Task: estimate the DD-RSH-CAM result for a H dopant on a Te site (HTe) in alpha-GeTe (remark: a further charge may be stable; this method missed its lab check).
Answer: most positive stable charge 0.00 e and lowest stable charge state -1 e

Q: What does ωB97M-V//r2SCAN+rVV10 give for the reaction O-H* + SiMe3(NEt2) → O-SiMe3* + HNEt2 (SiMe3(NEt2) = (diethylamino)trimethylsilane) on amorphous SiO₂ with 4.1 OH/nm² (1.45 nm² cell) (remark: not checked against measurements; one patch of a glass that a learned potential made; the reference surface relaxed to a lower form; the slab has a lower form)?
A: The ΔE_rxn (separated reactants → adsorbed products) is -1.62 eV, the overall reaction energy, separated reactants to separated products is -1.00 eV and the energy cost of desorbing the volatile by-product is 0.62 eV.

Q: What does dielectric-dependent range-separated hybrid r2SCAN give for substitutional O at an inner N site in a freestanding MoSi₂N₄ monolayer?
A: The stable charge state at midgap Fermi level is 1 e, the stable charge state, max. is 1 e and the most negative stable charge state is 0.00 e.

Task: estimate the r2SCAN+rVV10//rev-vdW-DF2 result for the dissociation step *Rh(CH₃)Cl₂ → *RhCl₂ + *CH₃ on the (110) facet of RhAl terminated by both Al and Rh (remark: the same calculation in rev-vdW-DF2 missed its lab check).
Answer: forward activation barrier from the adsorbed reactant 0.65 eV

Q: What does r²SCAN give for Mo impurity in Nb₂N (space group #162) (rich limits set by the pure elements or spontaneous vacancies, ignoring other compounds) (remark: this method missed its lab check; this route is in doubt)?
A: The activation energy for Nb-vacancy-mediated diffusion at equilibrium under Nb-rich conditions, referenced to the most stable site is 5.97 eV and the equilibrium activation energy for diffusion by the Nb vacancy mechanism, relative to its most stable site (N-rich limit) is 4.39 eV.

Q: What does r2SCAN+rVV10 give for the reaction C2H2(g) → C2H2* (addition to dangling bonds; one C atom bonds to each site) at the two atoms of one dimer (bare Ge and bare Ge) on adsorbate-free Si(001)-(2×1) (2.36 nm² cell)?
A: The TS bond distance C-Ge, shorter of the two bonds formed in the reaction is 2.11 Å, the distance between C and Ge at the transition state, the longer of two bonds the reaction forms is 2.92 Å and the lower bound on the imaginary frequency of the transition state is 197 cm⁻¹.

Task: estimate the r2SCAN on r2SCAN+rVV10 geometries result for a Si atom (bonded to 3 C and Cl) of intact adsorbed SiMe3Cl on bare C54-TiSi2(001) (coverage 0.64 per nm²) (remark: the thin slab distorts; the surface is metastable, as it has a lower form; at best metastable, as a reacted form is lower).
Answer: atoms-in-molecules (AIM) charge on Si in the ground state 2.78 e, Bader charge of Si with the core hole (hole charge included) 1.75 e and Bader electrons gained by the adsorbate upon core-hole creation (overestimates the charge transfer) 0.65

Task: estimate the harmonic transition-state theory on RPBE//rev-vdW-DF2 result for the reaction Ni(Me-amd)* → Ni(CH3NC(CH3)NCH2)* + H* on Al/Ni-terminated NiAl(110) (Me-amd: N,N'-dimethylacetamidinate).
Answer: log10 of the forward rate coefficient in s⁻¹ at 200 °C 0.0, log10 of the forward rate coefficient in s⁻¹ at 300 °C 2.2, log10 of the forward rate coefficient in s⁻¹ at 400 °C 3.8 and log10 of the reverse reaction rate per site in s⁻¹ at unit coverages and 300 °C 6.9